Computed values

the gas-phase dissociative electron attachment e⁻ + MeNHNH2 → NHMe⁻ + NH2 (parent molecule: methylhydrazine) was studied in PBE0-D3(BJ)//ωB97X-D3(BJ) (remark: not checked against measurements), where its thermochemical threshold energy at 0 K equals 2.35 eV.
The reaction In(CH3)3(g) + NH2* → NH(In(CH3)2)* + CH4(g) (exchange with a surface group; the two bonds swap partners) at a surface Al atom on otherwise clean AlN(101̄0) surface (a neighbouring N bears H, 1.23 nm² cell) was studied in RPBE//r2SCAN+rVV10 (remark: not checked against measurements; other bonds change too; the reference surface relaxed to a lower form; the surface rearranged as it relaxed), where its reaction energy (from the separated reactants to the separated products) equals -0.80 eV, its reaction energy (from the separated reactants to the adsorbed products, before desorption) equals -0.71 eV and its desorption energy of the gaseous product equals -0.09 eV.